First-principles data

MnS in P6$_{3}$/mmc, #194 by PBEsol (remark: not the ground state; doubtful) → ρ$_{calc}$ 5.781 g/cm3, c-axis lattice parameter 5.717 Å; vs experiment: MnS (Fm-3m): density = 3990 kg/m³, or 3.99 g/cm³ (298 K)
HfZr$_{2}$O$_{6}$ in I4/mmm, #139, at p = 6 GPa by WC → theoretical minimum direct band gap 3.643 eV
SnTiS$_{2}$Se$_{2}$, two-dimensional crystal by rev-vdW-DF2 → formation energy per atom -0.7 eV atom⁻¹
AlGa$_{2}$PAs$_{2}$ in I$\bar{4}$m2, #119, (100) plane strained biaxially by -2.4% by PBEsol → lowest zone-centre optic mode frequency (negative when imaginary) 75.56 cm-1
FePdCo2 in P4/mmm by PBEsol (remark: doubtful) → Fermi-surface average of v$_{F}$ 3.205 10⁵ m/s
Ta3Nb4P7 in C2/m by MACE-MPA-0 (machine-learned potential) → bulk modulus 177 GPa
Li2Cr3SeO8 in R-3m by PBEsol → magnetic moment per atom 0.6 μ_B/atom
Ge2As2O5 in P-3m1 by LDA → theoretical E$_{gap}$ 0.0 eV
Ge7Si3 in R3m, +0.5% biaxial strain in the (11-20) plane by SevenNet-l3i5 (machine-learned potential) → volume per atom 23 Å3/atom
MoTiBa$_{2}$O$_{6}$ in Fm$\bar{3}$m, #225 by PBE → DOS near E$_{F}$ (about ±0.2 eV) 0.356 states/eV per atom
Mn$_{2}$CrTe$_{3}$ in C2/m, #12 by HSE06 → theoretical E$_{gap}$ 0.0 eV
Mg6GaSb in P-6m2 by rev-vdW-DF2 → DOS near E$_{F}$ (about ±0.2 eV) 0.401 states/eV per atom